Calculated properties

| Crystal | Theory | d_TS(Hf-F), breaking bond [Å] | Rigid-slab imaginary frequency at the first-order saddle point, given as a positive number [cm^-1] | net QTAIM charge on the adsorbate in the transition state [e] | Zero-point energy correction to the forward activation energy [eV] |
|---|---|---|---|---|---|
| HfF2* → HfF* + F* on Hf/N-terminated HfN(100) | rev-vdW-DF2 | 3.51 | 82 | -0.78 | -0.02 |